DFT results

NaTl2ScF6 (Fm-3m) was studied in DFT (r2SCAN), where its cell volume per atom equals 16 Å³ per atom.
Li2HgSBr2 (Cmc21) was studied in G0W0 with spin-orbit coupling, where its calculated electronic band gap equals 5.5 eV.